{"formula": "Hg3Cd3S2Se4", "sg": "#156", "xc": "HSE06 hybrid DFT", "mean electron effective mass [electron masses]": 0.07}
{"formula": "C22H8S6", "sg": "#2", "case": "at a pressure of 0.5 GPa", "xc": "r2SCAN+D3(BJ)", "remark": "doubtful: two programs disagree under rVV10", "mean electron effective mass [electron masses]": 7.54}